Calculated properties

formula; space group; theory; result
NiIr5; Cmmm; r2SCAN; "field gradient Vzz (Ni) -0.83 ×10²¹ V/m²; field gradient's asymmetry (Ni) 0.18; quadrupole coupling size (Ni) 3.24 MHz; highest NQR line (Ni) 1.63 MHz"
La2Pd4PtGe3; P-4m2; r2SCAN; "field gradient Vzz (La) 1.91 ×10²¹ V/m²; field gradient's asymmetry (La) 0.61; quadrupole coupling size (La) 9.52 MHz; highest NQR line (La) 1.96 MHz"
dimolybdenum nitride; Pmmn; r2SCAN; "field gradient Vzz (N) -1.30 ×10²¹ V/m²; field gradient's asymmetry (N) 0.42; quadrupole coupling size (N) 0.644 MHz; highest NQR line (N) 0.552 MHz"
CrHfN2; R-3m; r2SCAN; "field gradient Vzz (Cr) 1.48 ×10²¹ V/m²; field gradient's asymmetry (Cr) 0.00; quadrupole coupling size (Cr) 5.36 MHz; highest NQR line (Cr) 2.68 MHz; field gradient Vzz (Hf) 3.67 ×10²¹ V/m²; field gradient's asymmetry (Hf) 0.00"
Zr3TiCu2; P4mm; r2SCAN; "field gradient Vzz (Ti) 1.23 ×10²¹ V/m²; field gradient's asymmetry (Ti) 0.00; quadrupole coupling size (Ti) 7.36 MHz; highest NQR line (Ti) 1.58 MHz"
BaZnIn2Ge; Imm2; r2SCAN; "field gradient Vzz (Ba) 3.84 ×10²¹ V/m²; field gradient's asymmetry (Ba) 0.01; quadrupole coupling size (Ba) 21.9 MHz; highest NQR line (Ba) 11.0 MHz; field gradient Vzz (Zn) -2.48 ×10²¹ V/m²; field gradient's asymmetry (Zn) 0.70"
Fr2LiAlBi2; Ibam; r2SCAN+rVV10; "field gradient Vzz (Al) 0.33 ×10²¹ V/m²; field gradient's asymmetry (Al) 0.25; quadrupole coupling size (Al) 1.17 MHz; highest NQR line (Al) 0.347 MHz; field gradient Vzz (Bi) -31.0 ×10²¹ V/m²; field gradient's asymmetry (Bi) 0.12"
C7H7CaNO6; C2/c; r2SCAN+rVV10; "field gradient Vzz (Ca) -1.75 ×10²¹ V/m²; field gradient's asymmetry (Ca) 0.78; quadrupole coupling size (Ca) 1.72 MHz; highest NQR line (Ca) 0.346 MHz; field gradient Vzz (N) -8.83 ×10²¹ V/m²; field gradient's asymmetry (N) 0.26"